LAK on r²SCAN geometries run on low-density amorphous InGaZnO4 (5.24 g/cm³), O atom (bonded to 2 Ga and 1 Zn; 3.14 Å from the defect) at an O vacancy holding one H (charge -1; as H on metal; the missing O was bonded to 2 In, 1 Ga and 1 Zn; nearest metals Zn at 1.8 Å, Ga at 1.9 Å, In at 2.0 Å, In at 2.6 Å and In at 3.8 Å) (remark: such values missed their lab check; a learned potential made the glass; it may ionize in a larger cell; metals trap two of the electrons, and in HSE06 such forms are almost never as stable as charge +1) finished: ¹⁷O quadrupole coupling C_Q (eQV_zz/h) = 4.53 MHz